Crystal	Symmetry	measured	Functional	Result
hexagonal CsMgCl3	P63/mmc	density = 3.07 g/cm³ (hexagonal, CsNiCl3 type, single crystal, directly measured density)	r²SCAN	D_calc 3.07 g/cm^3; energy relative to the most stable decomposition products -31 meV per atom; energy of cohesion 3.54 eV atom⁻¹
CrZrP	P-62m	-	r²SCAN	E_f -0.96 eV atom⁻¹